Simulation summary

clean molybdenum (110) surface, H2O adsorbed on a full inhibitor layer of acetic acid (bound by AcOH → C2H3O* + O* + ½ H2; 3.9 per nm²), A = 1.54 nm² per cell; transition-state theory on rev-vdW-DF2//r2SCAN+rVV10 (remark: r2SCAN+rVV10 missed its lab check on layers' densities and losses); Arrhenius activation energy E_a,des for desorption of the intact molecule, T = 250 °C: 0.33 eV; log10 k_des (k_des in s⁻¹) for desorption of the intact molecule at 150 °C: 11.1; log10 k_des (k_des in s⁻¹) for desorption of the intact molecule at 250 °C: 11.8; log10 k_des (k_des in s⁻¹) for desorption of the intact molecule at 350 °C: 12.3; log10 k_des (k_des in s⁻¹) for desorption of the intact molecule at 450 °C: 12.7
amorphous Si₃N₄ with 4.3×10¹⁴ cm⁻² NH₂ and 4.3×10¹⁴ cm⁻² NH, MoO2Cl2 adsorbed on a full inhibitor layer of methanesulfonic acid (bound by MeSO3H + NH2* → CH3SO3* + NH3; 3.4 per nm²), less one molecule per cell,, A = 1.16 nm² per cell; transition-state theory on r2SCAN+rVV10 (remark: not checked against measurements; one patch of a glass that a learned potential made; the slab has a lower form; with estimated vibrations); Arrhenius activation energy E_a,des for desorption of the intact molecule, T = 400 °C: 1.07 eV; log₁₀ of the Arrhenius prefactor for desorption of the intact molecule, in s⁻¹, at 400 °C: 18.2; log10 k_des (k_des in s⁻¹) for desorption of the intact molecule at 250 °C: 7.8; log10 k_des (k_des in s⁻¹) for desorption of the intact molecule at 400 °C: 10.2; log10 k_des (k_des in s⁻¹) for desorption of the intact molecule at 550 °C: 11.6
clean ruthenium (0001) surface, tetrakis(tert-butoxo)hafnium adsorbed on a full inhibitor layer of trimethoxy(propyl)silane (bound by Si(nPr)(OMe)3 → SiC6H15O3* + ½ H2; 1.9 per nm²), less one molecule per cell,, A = 1.57 nm² per cell; transition-state theory on rev-vdW-DF2//r2SCAN+rVV10 (remark: not checked against measurements; with estimated vibrations); Arrhenius activation energy E_a,des for desorption of the intact molecule, T = 250 °C: 0.89 eV; log10 k_des (k_des in s⁻¹) for desorption of the intact molecule at 150 °C: 10.1; log10 k_des (k_des in s⁻¹) for desorption of the intact molecule at 250 °C: 12.2
clean copper (111) surface, bis(ethylcyclopentadienyl)ruthenium adsorbed on a full inhibitor layer of 1,3-dimethylimidazol-2-ylidene (bound by IMe → C5H7N2* + ½ H2; 3.4 per nm²), A = 1.48 nm² per cell; transition-state theory on r2SCAN+rVV10 (remark: not checked against measurements; with estimated vibrations); Arrhenius activation energy E_a,des for desorption of the intact molecule, T = 250 °C: 0.62 eV; log₁₀ of the Arrhenius prefactor for desorption of the intact molecule, in s⁻¹, at 250 °C: 18.2; log10 k_des (k_des in s⁻¹) for desorption of the intact molecule at 150 °C: 10.8; log10 k_des (k_des in s⁻¹) for desorption of the intact molecule at 250 °C: 12.3
SiOCH model surface of methylated a-SiO₂ (2.8 Si-CH₃/nm², 1.4 OH/nm²), 1,3-diisopropylimidazol-2-ylidene adsorbed, A = 1.45 nm² per cell; transition-state theory on ωB97M-V//r2SCAN+rVV10 (remark: not checked against measurements; one patch of a glass that a learned potential made; the slab may have a lower form); Arrhenius activation energy E_a,des for desorption of the intact molecule, T = 250 °C: 0.82 eV; log10 k_des (k_des in s⁻¹) for desorption of the intact molecule at 150 °C: 8.8; log10 k_des (k_des in s⁻¹) for desorption of the intact molecule at 250 °C: 10.7; log10 k_des (k_des in s⁻¹) for desorption of the intact molecule at 350 °C: 12.0; log10 k_des (k_des in s⁻¹) for desorption of the intact molecule at 450 °C: 12.8
a-HfO₂ (6.7 OH/nm²), butylphosphonic acid adsorbed, A = 1.19 nm² per cell; transition-state theory on ωB97M-V//r2SCAN+rVV10 (remark: not checked against measurements; one patch of a glass that a learned potential made); Arrhenius activation energy E_a,des for desorption of the intact molecule, T = 250 °C: 2.14 eV; log10 k_des (k_des in s⁻¹) for desorption of the intact molecule at 150 °C: -4.7; log10 k_des (k_des in s⁻¹) for desorption of the intact molecule at 250 °C: 0.2; log10 k_des (k_des in s⁻¹) for desorption of the intact molecule at 350 °C: 3.5; log10 k_des (k_des in s⁻¹) for desorption of the intact molecule at 450 °C: 5.9
a-Ta₂O₅ (4.7 OH/nm²), MoO2Cl2 adsorbed on a full inhibitor layer of trimethoxy(propyl)silane (bound by Si(nPr)(OMe)3 + H* → SiC5H13O2* + CH4O; 1.6 per nm²), less one molecule per cell,, A = 1.27 nm² per cell; transition-state theory on HSE06-D3(BJ)//r2SCAN+rVV10 (remark: not checked against measurements; one patch of a glass that a learned potential made; the slab has a lower form; with estimated vibrations); Arrhenius activation energy E_a,des for desorption of the intact molecule, T = 400 °C: 1.29 eV; log10 k_des (k_des in s⁻¹) for desorption of the intact molecule at 250 °C: 5.4; log10 k_des (k_des in s⁻¹) for desorption of the intact molecule at 400 °C: 8.1; log10 k_des (k_des in s⁻¹) for desorption of the intact molecule at 550 °C: 9.9
NH-functionalized TiN(111) with all sites of the next N plane taken by NH, bis(ethylcyclopentadienyl)ruthenium adsorbed, A = 0.93 nm² per cell; transition-state theory on r2SCAN+rVV10 (remark: not checked against measurements); Arrhenius activation energy E_a,des for desorption of the intact molecule, T = 250 °C: 0.91 eV; log₁₀ of the Arrhenius prefactor for desorption of the intact molecule, in s⁻¹, at 250 °C: 17.5; log10 k_des (k_des in s⁻¹) for desorption of the intact molecule at 150 °C: 6.6; log10 k_des (k_des in s⁻¹) for desorption of the intact molecule at 250 °C: 8.7; log10 k_des (k_des in s⁻¹) for desorption of the intact molecule at 350 °C: 10.1; log10 k_des (k_des in s⁻¹) for desorption of the intact molecule at 450 °C: 11.1
W native oxide, modeled as a-WO₃ with 4.1 OH/nm², bis(ethylcyclopentadienyl)ruthenium adsorbed on a full inhibitor layer of bis(dimethylamino)dimethylsilane (bound by SiMe2(NMe2)2 + 2 H* → SiC4H13N* + C2H7N; 2.0 per nm²), A = 1.46 nm² per cell; transition-state theory on ωB97M-V//r2SCAN+rVV10 (remark: not checked against measurements; one patch of a glass that a learned potential made; with estimated vibrations); Arrhenius activation energy E_a,des for desorption of the intact molecule, T = 250 °C: 0.85 eV; log10 k_des (k_des in s⁻¹) for desorption of the intact molecule at 150 °C: 8.1; log10 k_des (k_des in s⁻¹) for desorption of the intact molecule at 250 °C: 10.1; log10 k_des (k_des in s⁻¹) for desorption of the intact molecule at 350 °C: 11.3
hydroxylated monoclinic ZrO2(-111), with 4.5 bridging OH per nm², bis(ethylcyclopentadienyl)ruthenium adsorbed on a full inhibitor layer of butylphosphonic acid (bound by BuPO3H2 + OH* → PC4H10O3* + H2O; 4.5 per nm²), 1.33 nm² cell; transition-state theory on rev-vdW-DF2//r2SCAN+rVV10 (remark: not checked against measurements; the reference layer relaxed to a lower form; with estimated vibrations); Arrhenius activation energy E_a,des for desorption of the intact molecule, T = 250 °C: 0.59 eV; log10 k_des (k_des in s⁻¹) for desorption of the intact molecule at 150 °C: 11.1; log10 k_des (k_des in s⁻¹) for desorption of the intact molecule at 250 °C: 12.5
bare W(110), bis(ethylcyclopentadienyl)ruthenium adsorbed on a full inhibitor layer of trimethoxy(propyl)silane (bound by Si(nPr)(OMe)3 → SiC5H13O2* + CH2O* + ½ H2; 2.0 per nm²), less one molecule per cell,, 1.48 nm² cell; transition-state theory on optB88-vdW//r2SCAN+rVV10 (remark: not checked against measurements; the reference layer relaxed to a lower form; with estimated vibrations); Arrhenius activation energy E_a,des for desorption of the intact molecule, T = 250 °C: 1.93 eV; log10 k_des (k_des in s⁻¹) for desorption of the intact molecule at 150 °C: -4.3; log10 k_des (k_des in s⁻¹) for desorption of the intact molecule at 250 °C: 0.1; log10 k_des (k_des in s⁻¹) for desorption of the intact molecule at 350 °C: 3.1
amorphous Al2O3 with 7.2 OH per nm², 1,2,4-triazole adsorbed, 1.11 nm² cell; transition-state theory on HSE06-D3(BJ)//r2SCAN+rVV10 (remark: not checked against measurements; includes a surface proton's move; one patch of a glass that a learned potential made; the slab has a lower form); Arrhenius activation energy E_a,des for desorption of the intact molecule, T = 250 °C: 1.46 eV; log10 k_des (k_des in s⁻¹) for desorption of the intact molecule at 150 °C: 0.5; log10 k_des (k_des in s⁻¹) for desorption of the intact molecule at 250 °C: 3.8; log10 k_des (k_des in s⁻¹) for desorption of the intact molecule at 350 °C: 6.1; log10 k_des (k_des in s⁻¹) for desorption of the intact molecule at 450 °C: 7.7
clean cobalt (0001) surface, MoO2Cl2 adsorbed on a full inhibitor layer of aniline (bound by aniline → C6H6N* + ½ H2; 2.0 per nm²), A = 1.47 nm² per cell; transition-state theory on optB88-vdW//r2SCAN+rVV10 (remark: not checked against measurements; the inhibitors move aside, over an unknown barrier; with estimated vibrations); Arrhenius activation energy E_a,des for desorption of the intact molecule, T = 400 °C: 1.23 eV; log10 k_des (k_des in s⁻¹) for desorption of the intact molecule at 250 °C: 5.3; log10 k_des (k_des in s⁻¹) for desorption of the intact molecule at 400 °C: 8.0; log10 k_des (k_des in s⁻¹) for desorption of the intact molecule at 550 °C: 9.6
Cu2O(100) with 5.6 bridging OH per nm² (a model of copper's native oxide), HfCl4 adsorbed on a full inhibitor layer of aniline (bound by aniline + OH* → C6H6N* + H2O; 4.2 per nm²), 1.43 nm² cell; transition-state theory on optB88-vdW//r2SCAN+rVV10 (remark: not checked against measurements; the adsorbed precursor has a lower state, perhaps behind a barrier; with estimated vibrations); Arrhenius activation energy E_a,des for desorption of the intact molecule, T = 250 °C: 0.42 eV; log10 k_des (k_des in s⁻¹) for desorption of the intact molecule at 150 °C: 11.4; log10 k_des (k_des in s⁻¹) for desorption of the intact molecule at 250 °C: 12.4; log10 k_des (k_des in s⁻¹) for desorption of the intact molecule at 350 °C: 13.0
Si(100)-(2×1) surface with one NH₂ and one H per dimer and all NH₂ groups aligned on one side of the row, butanethiol adsorbed, A = 1.18 nm² per cell; transition-state theory on HSE06-D3(BJ)//r2SCAN+rVV10 (remark: not checked against measurements); Arrhenius activation energy E_a,des for desorption of the intact molecule, T = 250 °C: 0.50 eV; log10 k_des (k_des in s⁻¹) for desorption of the intact molecule at 150 °C: 10.5; log10 k_des (k_des in s⁻¹) for desorption of the intact molecule at 250 °C: 11.7; log10 k_des (k_des in s⁻¹) for desorption of the intact molecule at 350 °C: 12.4; log10 k_des (k_des in s⁻¹) for desorption of the intact molecule at 450 °C: 13.0